BN, recoiling N atom, hexagonal BN structure, bonded to 3 B, 192-atom cell at 0 K, at r2SCAN+rVV10's lattice, kicked about 3° off [10-10], 57° from pointing at a bonded neighbour, on a line that passes 0.1 Å from the B atom 2.9 Å ahead by r2SCAN molecular dynamics (remark: not checked against measurements) → energy stored in the relaxed damage (after a recoil of 32.6 eV) 10.12 eV, energy stored in the relaxed damage (after a recoil of 35.7 eV) 9.32 eV
indium gallium zinc oxide (InGaZnO<sub>4</sub>), O primary knock-on atom (PKA), layered, Ga/Zn-ordered structure, axes b < a < c, bonded to 1 Ga and 3 In, 182-atom cell at 0 K, kicked about 3° off [100], 62° from pointing at a bonded neighbour, on a line that passes 0.9 Å from the In atom 3.9 Å ahead, one trajectory after a recoil of 14.3 eV by DFT (r2SCAN) (remark: not checked against measurements; may depend on the k-points and the cell's size) → energy stored in the relaxed damage 6.22 eV
hexagonal gallium mononitride (GaN) in P6<sub>3</sub>mc, No. 186, N primary knock-on atom (PKA), wurtzite structure, bonded to 4 Ga, 192-atom cell at 0 K, kicked along [0.19 0.81 -1 0.17], 14° from pointing at a bonded neighbour, on a line that passes 0.5 Å from the Ga atom 1.9 Å ahead, one trajectory after a recoil of 20.6 eV by PBEsol on r2SCAN geometries (remark: not checked against measurements) → energy stored in the relaxed damage 5.82 eV